wurtzite AlAs, applied [0001]–[11-20] shear of +3%
functional: DFT-LDA
calculated smallest direct gap: 1.678 eV
experiment: unstrained AlAs (zincblende, F-43m): smallest direct gap = 2.95 eV (300 K)

Nb2O5 [I4/mmm], at p = 5 GPa
functional: LAK
calculated smallest direct gap: 1.671 eV
experiment: Nb2O5 (orthorhombic, Pbam) at ambient pressure: band gap = 3.5 eV